Computed values

O_i point defect near the interface of a-HfO2 on a-In2O3, inside the amorphous HfO2 film, 2.5 Å off interface 1, +2 state bonded to 2 hafnium and 1 oxygen, -2 state bonded to 3 hafnium
functional: HSE
remark: one site in one model; a metastable level; this method missed its lab check
(+1/0) charge transition level above the VBM of amorphous In2O3: 0.63 eV
(+1/0) charge transition level below the CBM of amorphous In2O3: 1.41 eV
(+1/0) charge transition level above the VBM of amorphous HfO2: 0.91 eV
(+1/0) charge transition level below the CBM of amorphous HfO2: 4.64 eV